Calculated properties

Ba4Nb2O9 (P63/m) by a search for surface states (r2SCAN) (remark: may differ on a face or cut of like energy) -> calculated extension of filled surface states into the gap from the valence band edge 0.01 eV
SrSiN2 (P21/c) by a search for surface states (r2SCAN) -> calculated extension of filled surface states into the gap from the valence band edge 0.00 eV